Computed values

| crystal | system | theory | remark | ¹⁷O quadrupolar coupling constant C_Q [MHz] | quadrupolar asymmetry parameter η_Q |
|---|---|---|---|---|---|
| amorphous InGaZnO4 of low density (5.53 g/cm³) | O atom (bonded to 1 In and 2 Ga; 2.67 Å from the defect) at an O vacancy holding two H (charge 0; as two H on metals; the missing O was bonded to 2 In, 1 Ga and 1 Zn; nearest metals Ga at 1.7 Å, Zn at 2.1 Å, In at 2.5 Å, In at 2.8 Å and Ga at 2.9 Å) | DFT-r2SCAN | such values missed their lab check; a learned potential made the glass | 5.62 | 0.50 |